Relaxed structures from a DFT study of the aqueous oxidation of the Si-H bond of Si(OSiH3)3-H (a cluster model of silicon's native oxide) by Br2; 3 further explicit waters, one-step oxidation

They can include metastable forms and fragments. Learned potentials proposed many of the starting structures.

The reactants' complex (2 Br, 16 H, 6 O and 4 Si atoms, singlet), relaxed in B3LYP-D4 in a continuum of water:
28
pbc="F F F"
Si -1.951 -2.982 1.837
O -2.045 -1.347 1.621
Si -1.448 -0.035 0.868
O -0.246 0.615 1.737
Si 0.941 0.471 2.872
O -0.828 -0.486 -0.581
Si -1.298 -0.974 -2.097
H -2.524 0.943 0.693
Br -0.331 2.992 -1.221
Br -2.509 2.97 -2.156
O 2.047 2.789 -0.198
O 2.066 0.015 -0.635
O 2.456 -0.009 -3.385
H -3.213 -3.43 2.467
H -1.772 -3.644 0.523
H -0.802 -3.3 2.717
H 1.919 1.559 2.647
H 1.605 -0.847 2.749
H 0.344 0.604 4.222
H -2.776 -0.936 -2.187
H -0.807 -2.353 -2.316
H -0.697 -0.058 -3.091
H 2.675 3.367 -0.663
H 2.057 3.092 0.725
H 2.121 0.975 -0.439
H 1.121 -0.199 -0.532
H 1.594 0.217 -3.764
H 2.303 -0.008 -2.41

The products' complex (2 Br, 16 H, 6 O and 4 Si atoms, singlet), relaxed in B3LYP-D4 in a continuum of water:
28
pbc="F F F"
Si -1.942 -0.055 3.17
O -1.013 -0.166 1.806
Si -0.721 0.045 0.244
O 0.725 0.827 0.096
Si 1.555 1.899 1.097
O -1.874 0.888 -0.485
Si -2.382 1.976 -1.624
H -0.626 -1.461 -1.452
Br -0.432 -1.048 -3.617
Br 3.823 -2.322 -1.057
O 2.048 0.047 -2.089
O 1.115 -3.22 0.201
O -0.569 -1.435 -0.455
H -1.241 0.82 4.135
H -2.105 -1.414 3.732
H -3.261 0.52 2.819
H 2.613 2.498 0.259
H 0.602 2.922 1.581
H 2.133 1.148 2.231
H -3.276 1.286 -2.578
H -1.209 2.546 -2.323
H -3.124 3.048 -0.92
H 2.64 -0.729 -1.789
H 1.304 -0.327 -2.686
H 1.188 -3.274 1.174
H 2.022 -2.927 -0.168
H 0.412 -2.496 -0.036
H 1.594 0.404 -1.266

A reactant or product on its own (1 Br, 9 H, 3 O and 4 Si atoms, singlet), relaxed in B3LYP-D4 in a continuum of water:
17
pbc="F F F"
Si 1.394 -2.535 -1.174
O 0.471 -1.177 -0.971
Si 0.174 0.261 -0.324
Br 2.046 1.496 -0.451
O -0.241 0.147 1.226
Si 0.132 -0.126 2.816
O -0.985 0.991 -1.162
Si -1.953 2.302 -1.45
H 0.829 -3.291 -2.312
H 1.34 -3.346 0.064
H 2.791 -2.135 -1.46
H 0.611 -1.518 2.972
H -1.103 0.087 3.602
H 1.186 0.825 3.237
H -2.7 2.639 -0.217
H -2.886 1.931 -2.536
H -1.107 3.446 -1.862
